Y2SiBr2 (space group R-3m, #166); r2SCAN+D3(BJ); energy of formation: -1.74 eV/atom